formula & system & functional & remark & maximum Xe penetration depth (measured from the highest target atom, negative above it) [angstrom] & shortest distance reached between the projectile and any platinum atom [angstrom] & maximum Pt recoil energy in the slab [eV] \\
\hline
Pt(111) without adsorbates & one impact of a neutral 4 eV Xe atom, 45° off normal, 0 K slab, initial line of flight 1.72 and 1.99 Å from two outermost-layer Pt atoms & r²SCAN molecular dynamics & one trajectory, not a mean & -2.10 & 2.32 & 0.53 \\